Simulation summary

We ran PET-OMat-S (machine-learned potential) on hexagonal Nb2PbC (#194) and found that its formation energy is -0.3 eV per atom.
We ran DFT (PBEsol) on tetragonal Bi2O2Te (#139) (+2% axial strain in the [001] direction) and found that its lowest optical phonon at the zone centre (negative if imaginary) is 50.91 cm⁻¹.
We ran DFT (PBEsol) on orthorhombic Cd2BeSeTe2 (#44) (remark: doubtful) and found that its mean electronic relative permittivity is 8.282, its mean lattice thermal conductivity at 300 K is 3.424 W/(m K), its mean lattice thermal conductivity at 300 K with a single isotope of each element is 3.486 W/(m K) and its long-wavelength refractive index (mean over directions) is 2.878.
We ran DFT (r2SCAN) on trigonal Zn6SeO5 (#157) and found that its volume is 13 Å³ per atom.
We ran WC on rhombohedral ordered Zr0.75Ti0.25S2 (#166) (remark: doubtful: it includes the strain energy of another functional's geometry) and found that its formation energy is -1.6 eV per atom.
We ran vdW-DF-cx on 1T-TiS2 (shear strain of +2.25% between the [11-20] and [1-100] directions) (remark: without LO-TO splitting) and found that its highest zone-center phonon frequency is 374 cm⁻¹.
When HfAl2 (P6/mmm) is calculated with DFT (r2SCAN) (remark: without LO-TO splitting), the highest zone-center phonon frequency is 415 cm⁻¹.
We ran DFT (r2SCAN) on tetragonal ordered Zn0.5Cd0.5Te (#115) ((2,2) superlattice) and found that its density is 5.654 g/cm³, its mean distance to the nearest neighbour is 2.725 Å, its lattice constant a is 4.463 Å, its lattice constant c is 12.77 Å, its mean distance from Cd to its 4 nearest neighbours is 2.819 Å and its mean distance from Zn to its 4 nearest neighbours is 2.672 Å.